Simulation summary

HSE06 predicts that interstitial H next to interstitial H in wurtzite AlN in P63mc (charge -1, spin 1/2, about C3v symmetry, nucleus: Al with 4 N at 1.87 to 1.90 Å, 3.67 Å from the atom with the most spin, mean of 3 alike) (remark: this charge is never the stable one; the isotropic part lacks core polarization) has a ²⁷Al principal hyperfine constant Aii (smallest in magnitude) of 2.91 MHz, a principal ²⁷Al hyperfine coupling of second-largest magnitude of 3.35 MHz and a largest-magnitude principal component of A(²⁷Al) of 4.40 MHz.
HSE06 gives the Al_Si–O_i complex in β-Si3N4 (charge +1, spin 1, about C1 symmetry, nucleus: Al with 4 N at 1.79 to 1.95 Å and 1 O at 1.92 Å, part of the defect, 1.88 Å from the atom with the most spin) (remark: the isotropic part lacks core polarization) a ²⁷Al principal hyperfine constant Aii (smallest in magnitude) of -23.2 MHz, a principal ²⁷Al hyperfine coupling of second-largest magnitude of -23.6 MHz and a largest-magnitude principal component of A(²⁷Al) of -23.9 MHz.
HSE06 gives the C_O–N_O complex in alpha-Al2O3 in R-3c, no. 167 (charge +2, spin 1/2, about C1 symmetry, nucleus: Al with 5 O at 1.84 to 1.99 Å and 1 C at 2.15 Å, 2.15 Å from the atom with the most spin) (remark: the isotropic part lacks core polarization) a ²⁷Al principal hyperfine constant Aii (smallest in magnitude) of 25.4 MHz, a principal ²⁷Al hyperfine coupling of second-largest magnitude of 25.5 MHz and a largest-magnitude principal component of A(²⁷Al) of 45.1 MHz.
HSE06 predicts that Al_Ti in rutile TiO2 (charge 0, spin 1/2, about C1 symmetry, nucleus: Al with 6 O at 1.87 to 1.95 Å, part of the defect, 1.95 Å from the atom with the most spin) (remark: the isotropic part lacks core polarization) has a ²⁷Al principal hyperfine constant Aii (smallest in magnitude) of -16.5 MHz, a principal ²⁷Al hyperfine coupling of second-largest magnitude of -19.6 MHz and a largest-magnitude principal component of A(²⁷Al) of -19.8 MHz.
HSE06 predicts that the Al_Zr–V_O complex in monoclinic HfZrO4 in Pc, no. 7 (polar orthorhombic phase, Hf and Zr in alternate (001) planes, charge +2, spin 1/2, on the O site with 2 Hf and 2 Zr at a mean 2.19 Å, about C1 symmetry, nucleus: Al with 6 O at 1.92 to 1.98 Å, part of the defect, 1.95 Å from the atom with the most spin) (remark: the isotropic part lacks core polarization) has a ²⁷Al principal hyperfine constant Aii (smallest in magnitude) of -23.1 MHz, a principal ²⁷Al hyperfine coupling of second-largest magnitude of -26.0 MHz and a largest-magnitude principal component of A(²⁷Al) of -26.4 MHz.
HSE06 predicts that the Al_Si–Al_Si complex in Si-I (charge -1, spin 1/2, about D3d symmetry, nucleus: Al with 3 Si at 2.40 to 2.41 Å and 1 Al at 2.64 Å, part of the defect and with the most spin, mean of 2 alike) (remark: the isotropic part lacks core polarization) has a ²⁷Al principal hyperfine constant Aii (smallest in magnitude) of 7.50 MHz, a principal ²⁷Al hyperfine coupling of second-largest magnitude of 7.50 MHz and a largest-magnitude principal component of A(²⁷Al) of 108 MHz.
HSE06 gives Al on Sn's site in rutile SnO2 in P42/mnm (charge +1, spin 1, about C1 symmetry, nucleus: Al with 6 O at 1.84 to 2.10 Å, part of the defect, 2.09 Å from the atom with the most spin) (remark: the isotropic part lacks core polarization) a ²⁷Al principal hyperfine constant Aii (smallest in magnitude) of -12.1 MHz, a principal ²⁷Al hyperfine coupling of second-largest magnitude of -12.4 MHz and a largest-magnitude principal component of A(²⁷Al) of -13.6 MHz.
HSE06 gives the Al_Si–H_i complex in 4H-SiC (4H polytype, charge -1, spin 1/2, on the quasi-cubic site of Si, about Cs symmetry, nucleus: Al with 4 C at 1.97 to 1.99 Å, part of the defect, 2.38 Å from the atom with the most spin) (remark: this charge is never the stable one; the isotropic part lacks core polarization) a ²⁷Al principal hyperfine constant Aii (smallest in magnitude) of 24.8 MHz, a principal ²⁷Al hyperfine coupling of second-largest magnitude of 25.2 MHz and a largest-magnitude principal component of A(²⁷Al) of 30.7 MHz.
HSE06 predicts that Al on Ga's site next to a vacancy of Ga in wurtzite GaN in P63mc (charge -1, spin 1, about C1 symmetry, nucleus: Al with 4 N at 1.80 to 1.92 Å, part of the defect, 3.87 Å from the atom with the most spin) (remark: the isotropic part lacks core polarization) has a ²⁷Al principal hyperfine constant Aii (smallest in magnitude) of -1.26 MHz, a principal ²⁷Al hyperfine coupling of second-largest magnitude of -1.82 MHz and a largest-magnitude principal component of A(²⁷Al) of -1.92 MHz.